First-principles data

r2SCAN on HSE06 geometries run on monoclinic HfO2 (P21/c), Al on Hf's site, charge +1, spin 1, about C1 symmetry, nucleus: Hf with 7 O at 2.01 to 2.29 Å, 4.08 Å from the atom with the most spin (remark: a lower, rearranged state exists; the isotropic part lacks core polarization) finished: isotropic ¹⁷⁷Hf hyperfine coupling a = -9.55 MHz, axial ¹⁷⁷Hf hyperfine coupling b (A∥ = a + 2b) = 0.22 MHz